DFT results

zinc-blende SiC, B-B pair (B_C–B_Si), 3C polytype, charge +1, C3v symmetry, atom: the defect's B nearest to Si, with 3 Si as neighbours; r²SCAN (remark: a nearby empty level may soften the modes too much; may depend on the cell's size and k-points); largest wavenumber from the one-atom partial Hessian (rest of the lattice frozen) 777 cm⁻¹; single-atom vibrational frequency along the axis of intermediate stiffness with all other atoms frozen 670 cm⁻¹; lowest principal Einstein frequency of the atom with the rest of the lattice held fixed 348 cm⁻¹